Calculated properties

Compound; Space group; System; Theory; Computed bandgap energy [eV]
rhombohedral Cd2InSbO6; R3; +2.25% strain along the [0001] axis, no transverse cell relaxation; hybrid DFT (HSE06); 2.22
hexagonal Au2Sb3; P6_3/mmc; -; HISS; 0.00
monoclinic ordered Sr0.5Ca0.5S2; C2/m; -; hybrid DFT (HSE06); 1.46
Ta3Zr2CN4; P3m1; -; r2SCAN+SOC; 0.00